Simulation summary

At the r²SCAN+rVV10//rev-vdW-DF2 level, the reaction Ru(C2H5)Cp(CO)2* + H* → Ru(C2H5)(CO)2* + CpH* on Ru(10-15) precovered with 11.8 H per nm² (supercell area of 1.69 nm²) (remark: the same calculation in rev-vdW-DF2 missed its lab check on clean surfaces' barriers; only an estimate, as no saddle converged; it binds differently on the clean surface; the clean surface's cell may differ in width; the clean surface's value is doubtful) shows a coverage-induced shift of the transition-state energy from its clean-surface value, both relative to the gas phase of 2.77 eV.